clean Si(100)-p(2×2) with buckled dimers vs. amorphous HfO2 with 6.7 OH/nm², initial uptake of Si2H6 with no inhibitor, 10 Pa precursor partial pressure; transition-state theory on rev-vdW-DF2//r2SCAN+rVV10 (no better than guessing on published processes) (remark: this method missed its lab check on sticking probabilities; first steps on ideal surfaces, not a film's selectivity; one patch of a glass that a learned potential made; the limits are for a further step that takes 1 s or no time; this approach missed its lab check on selectivity); log10 relative uptake rate (bare Si vs. HfO2, 500 °C, lower limit): 2.2; log10 relative uptake rate (bare Si vs. HfO2, 600 °C, lower limit): 2.2; upper-bound log10 relative uptake rate on clean, unpassivated Si with respect to HfO2 at 500 °C: 4.3; upper-bound log10 relative uptake rate on clean, unpassivated Si with respect to HfO2 at 600 °C: 3.8